{"compound": "W", "space_group": "Im-3m", "system": "ordered alloy with Mn substituting for 1 of 16 W atoms, W15Mn cell in Pm-3m, no net charge, uniaxial-stress tension in [100], other stress components zero", "method": "r2SCAN meta-GGA", "interatomic distance for the most elongated W–W neighbor pair under 0% tensile strain [angstrom]": 3.153, "interatomic distance for the most elongated W–W neighbor pair under 1% tensile strain [angstrom]": 3.186, "interatomic distance for the most elongated W–W neighbor pair under 2.5% tensile strain [angstrom]": 3.236, "interatomic distance for the most elongated W–W neighbor pair under 5% tensile strain [angstrom]": 3.320, "interatomic distance for the most elongated W–W neighbor pair under 7.5% tensile strain [angstrom]": 3.405, "interatomic distance for the most elongated W–W neighbor pair under 10% tensile strain [angstrom]": 3.494}